| Formula | Case | Method | Remark | Mean distance moved by the anions relative to the cations [Å] | Effective charge per anion over the polarisation reversal path [e] |
|---|---|---|---|---|---|
| polar orthorhombic (Pca21) Hf0.75Zr0.25O2 with Si on 3.12% of the cation sites | unstressed, a single quasi-random Hf23Zr8SiO64 supercell, uniform P reversal in which polar and spacer layers trade places | r²SCAN+rVV10 | - | 0.521 | -1.94 |
| gadolinium-doped ZrO2 in the polar Pca2_1 phase, Gd on 12.5% of cation sites with compensating V_O on 3.12% of O sites | ε = +2% (biaxial), (001) film, Zr28Gd4O62 SQS supercell, uniform P reversal, spacer and polar layers trading places | r²SCAN+rVV10 | a more distorted form of the stress-free polar phase is lower | 0.452 | -1.91 |
| o-ZrO2 (Pca2₁, polar) | (101) film at -2% in-plane biaxial strain, single-domain switching, polar and nonpolar (spacer) layers trading places | r²SCAN+rVV10 | - | 0.610 | -1.99 |
| polar orthorhombic (Pca21) ZrO2 with N on 1.56% of the anion sites and F on 1.56% of the anion sites | stress-free, Zr32O62NF cell, uniform polarization reversal through the tetragonal structure | r²SCAN+rVV10 | - | 0.569 | -1.94 |
| selenium-substituted ZnO in the wurtzite structure at an anion-site concentration of 4.17% | unstressed, Zn48O46Se2 simulation cell, collective (uniform) polarization switching through a layered hexagonal intermediate structure | r²SCAN+rVV10 | - | 1.265 | -1.98 |
| polar orthorhombic (Pca21) Hf0.5Zr0.5O2 with Ce on 12.5% of the cation sites | ε = 0% (biaxial), (111) film, Hf14Zr14Ce4O64 SQS supercell, uniform P reversal, spacer and polar layers trading places | r²SCAN+rVV10 | - | 0.532 | -1.94 |
| GaN (wurtzite), Be content 8.33% and Ti content 8.33% of cation sites | zero pressure, single Ga40Be4Ti4N48 SQS realization, uniform (no nucleation or domain walls) switching through the layered hexagonal structure | r²SCAN+rVV10 | - | 1.246 | -2.98 |
| neodymium-doped ZrO2 in the polar Pca2_1 phase, Nd on 6.25% of cation sites with compensating V_O on 1.56% of O sites | ε = 0% (biaxial), (111) film, Zr30Nd2O63 SQS supercell, uniform P reversal, oxygen moving across the cation planes via a Pbcm structure | r²SCAN+rVV10 | - | 0.711 | -2.02 |
| wurtzite AlN with Be on 25% of the cation sites and Sn on 25% of the cation sites | stress-free, one quasi-random Al24Be12Sn12N48 cell, uniform polarization reversal through the layered hexagonal structure | r²SCAN+rVV10 | - | 1.203 | -2.95 |
| AlN (wurtzite), Zn content 12.5% and Ge content 12.5% of cation sites | zero pressure, single Al36Zn6Ge6N48 SQS realization, uniform (no nucleation or domain walls) switching through the layered hexagonal structure | r²SCAN+rVV10 | - | 1.211 | -2.98 |
| scandium-doped HfO2 in the polar Pca2_1 phase, Sc on 6.25% of cation sites with compensating V_O on 1.56% of O sites | (111)-oriented film at +3% epitaxial strain, biaxial, one Hf30Sc2O63 special quasirandom structure, uniform switching through the t-phase | r²SCAN+rVV10 | the tetragonal structure is distorted | 0.460 | -1.92 |